Computed values

Calculations on a single gas-phase pair of neutral P and Ar atoms (state: lowest found, energy reference: free atoms) with scalar-relativistic MP2 (remark: not checked against measurements) yield a potential energy of interaction with the atoms 0.45 Å apart of 903.6 eV, a potential energy of interaction with the atoms 0.5 Å apart of 674.1 eV, a potential energy of interaction with the atoms 0.6 Å apart of 404.9 eV, a potential energy of interaction with the atoms 0.7 Å apart of 264.3 eV, a potential energy of interaction with the atoms 0.8 Å apart of 181.8 eV and a potential energy of interaction with the atoms 0.9 Å apart of 124.9 eV.

With optB88-vdW//r2SCAN+rVV10, we obtain for the reaction O-H* + HfI4 → O-HfI3* + HI at a full inhibitor layer of bis(dimethylamino)dimethylsilane (bound by SiMe2(NMe2)2 + H* → SiC4H12N* + C2H7N; 2.1 per nm²), less one molecule per cell, on non-crystalline SiO2 with 4.1 surface OH groups per square nanometer (slab cell with a surface area of 1.45 nm²) (remark: not checked against measurements; one patch of a glass that a learned potential made; the reference layer relaxed to a lower form; the slab has a lower form) an energy change of reaction from isolated reactants to adsorbed products of -0.57 eV.

With r2SCAN ΔSCF on r2SCAN+rVV10 geometries, we obtain for a surface O atom (bonded to 3 Hf; 4.7 Å below the adsorbate-free surface's top heavy atom; one of 3 alike) beside intact adsorbed acetylacetone (enol) on fluorinated m-HfO2(-111) at a coverage of 18.3 F atoms nm⁻² (adsorption density 0.76 nm⁻²) (remark: its lab check passed, but had no case like this; the surface is metastable, as it has a lower form; a bond of the surface opens) an O 1s BE (vs. E_vac of the adsorbate-free surface, one-point calibration to experiment) of 537.37 eV, an O 1s binding energy shift relative to the substrate peak of -0.47 eV, an initial-state component of the O 1s binding energy shift with respect to the substrate line of -0.35 eV and a final-state (screening) contribution to the O 1s binding energy shift from the substrate line of -0.12 eV.

Calculations on the etch step (*Si)2(*SiH)SiH + NH3(g) → (*Si)2SiH(NH2) + *SiH2 (NH3 breaking the Si-Si dimer bond) on Si(100) 2×1 with both atoms of every dimer bearing one H (A = 1.18 nm² per surface cell) with r2SCAN+rVV10 yield a d(Si–N) of the new bond in the product of 1.72 Å and a d(Si–H) of the new bond in the product of 1.48 Å.

With RPBE, we obtain for a fully strained (unrelaxed in-plane) epitaxial Au layer on Pt(110) (remark: the same calculation in r2SCAN+rVV10 missed its lab check on wetting) a formation energy per atom of monolayer 1 relative to the unstrained bulk metal (negative = wetting) of -0.46 eV, an energy change per atom on transferring metal from its unstrained bulk to monolayer 2 of -0.03 eV, an energy change per atom on transferring metal from its unstrained bulk to monolayer 3 of -0.04 eV, a Δγ for the first monolayer, bulk-metal reference of -0.65 J m-2, a first-layer binding energy per atom with respect to isolated gas-phase atoms (positive if bound) of 2.92 eV and an energy per atom for the first ML to go subsurface, under the outermost substrate layer of 0.64 eV.

Calculations on interstitial carbon (C_i) in β-Si3N4 (space group P63/m) (total spin moment of 1 μB in the -1 charge state and 0 μB in the -2 charge state, with a metastable structure in the -1 charge state) with DD-r2SCAN yield a configuration-coordinate difference ΔQ between the q = -1 and q = -2 equilibrium geometries of 2.96 amu^½ Å and a largest single-atom relaxation between charge states -1 and -2 of 0.51 Å.

With ωB97M-V/SMD//B3LYP-D4, we obtain for the third transition state in the aqueous cleavage of the Si-O bond of Si(OH)F2-OSiH3 (a cluster model of SiO2) by HF2⁻ (6 further explicit waters, etchant at 1 mol/L, associative path; at this point: H transfer) a Wiberg bond index (WBI) for the Si-O bond to the departing group of 0.42, an IAO net charge q(Si) of the central atom of 1.96 e and a partial charge on the leaving oxygen from intrinsic atomic orbital analysis of -0.90 e.

Calculations on an O atom (bonded to 2 In, 1 Ga and 1 Zn; to 1 In, 1 Ga and 1 Zn without the defect; 3.80 Å from the defect) at interstitial H (charge -1; as H on metal; nearest metals Zn at 1.6 Å, Zn at 1.8 Å, In at 2.7 Å, Zn at 3.2 Å and Zn at 3.6 Å) in amorphous phase of InGaZnO4 (270 K/ps quench) with r2SCAN (remark: such values missed their lab check; a learned potential made the glass; the structure isn't a minimum in HSE06; usually not the lowest form at this charge) yield a C_Q(¹⁷O) of 3.23 MHz and an electric-field-gradient (EFG) asymmetry η of 0.21.